First-principles data

Calculations on CeS (space group #225) with PBE+D3 yield a lattice parameter along the a axis of 5.618 angstrom. Experimentally, it has a = 5.778 Å (cubic).